Compound  Space group  Functional  Energy difference ΔE vs. the rock salt (B1) structure [meV atom⁻¹]
B2 strontium oxide  -  PET-OMAD-S (machine-learned potential)  368.8
BaO  F-43m  DFT-LDA  97.49
CaO  F-43m  SCAN  273.5